DFT results

When B3Eu4LiN6 in #229 is calculated with r2SCAN+U, the Curie point T_c is 40 K, the mean-field ordering temperature is 55 K, the θ_CW is 55 K, the magnon bandwidth is 8.4 meV, the magnon stiffness is 10 meV Å² and the exchange stiffness parameter is 0.57 pJ/m.
When Ga2AsSb(001) contacted by Na is calculated with r²SCAN, the specific interfacial energy is -1.16 J/m2.
When C2Fe2Sc in #70 is calculated with r2SCAN + SOC, the orbital moment of Fe for c-axis magnetisation is 0.005 Bohr magnetons.
We ran r²SCAN on Al2Ir2Y in #139 and found that its electric field gradient V_zz at Ir is -26.1 ×10²¹ V/m², its EFG asymmetry parameter η at the Ir site is 0.00, its magnitude of e²qQ/h at the Ir site is 515 MHz and its highest zero-field quadrupole resonance frequency of the Ir nuclei is 258 MHz.